Fm-3m PbSe(100) on F-43m CdS(110); r2SCAN+rVV10 with HSE06 band edges (remark: this method missed its lab check); conduction offset (film less substrate) -0.43 eV
BaSrTi2O6(100) [perovskite (110)] on a Bi2SiO5(110) substrate; r2SCAN+rVV10 with HSE06 band edges (remark: this method missed its lab check); conduction offset (film less substrate) -0.95 eV
Bi2S3(100) on a RbO(011) substrate; r2SCAN+rVV10 with HSE06 band edges; conduction offset (film less substrate) -3.18 eV
K3Bi(10-10) on a SiSe2(110) substrate; r2SCAN+rVV10 with HSE06 band edges (remark: this method missed its lab check); conduction offset (film less substrate) -0.13 eV